{"compound": "SnAuCu", "space_group": "#216", "system": "neutral gold antisite on the copper site (Au_{Cu}), periodic cell with 24 atoms", "method": "r²SCAN", "mean outward shift of the defect site's first shell of neighbours [Å]": 0.133, "largest shift of a host atom [Å]": 0.173}
{"compound": "TlIn4I5", "space_group": "R-3m", "system": "neutral I vacancy (site 3 of 3), 30-atom cell", "method": "r²SCAN", "mean outward shift of the defect site's first shell of neighbours [Å]": -0.301, "largest shift of a host atom [Å]": 0.345}
{"compound": "HgNiF6", "space_group": "#148", "system": "neutral vacant nickel site (Va_{Ni}), periodic cell with 32 atoms", "method": "r²SCAN", "mean outward shift of the defect site's first shell of neighbours [Å]": 0.223, "largest shift of a host atom [Å]": 0.335}
{"compound": "CdAg2GeS4", "space_group": "#121", "system": "neutral vacant cadmium site (Va_{Cd}), periodic cell with 32 atoms", "method": "r²SCAN", "mean outward shift of the defect site's first shell of neighbours [Å]": -0.226, "largest shift of a host atom [Å]": 0.260}